crystal, symmetry, case, method, result
Si5C, I-4m2, -2% uniaxial strain along [001], r²SCAN, lattice constant a 3.601 Å; lattice constant c 15.12 Å; density 2.583 g/cm³; mean distance to the nearest neighbour 2.162 Å; shortest distance from C to its first shell of neighbours 2.047 Å; longest distance from C to its first shell of neighbours 2.047 Å
Y4LaN5, R-3m, "+2% biaxial strain in the (0001) plane, other dimensions held", r²SCAN, "energy relative to the unstrained cell 14.35 meV/atom; mean in-plane stress, positive in tension 7.162 GPa"
InB6N7, Fmm2, -, PET-OMat-S+D3(BJ) (machine-learned potential), lowest optical phonon at the zone centre (negative if imaginary) -128.1 cm⁻¹
Cr2Ti2BaO9, Pmmn, -, PBE+U, net moment 0.29 μB/atom